First-principles data

uncovered (110) face of copper, Zn atom (in C2H5Zn; bonded to C, and to 5 Cu of the surface) of the adsorbed product of the step ZnEt2 → ZnEt* + Et*, adsorbed at a surface density of 0.93 × 10¹⁴ per cm²
functional: RPBE ΔSCF on r²SCAN+rVV10 geometries
remark: not checked against measurements; the product may have lower forms
core-level Zn 2p3/2 binding-energy shift (relative to Zn bonded to 2 C in gaseous ZnEt2, after adding the adsorbate-free surface's work function): -2.93 eV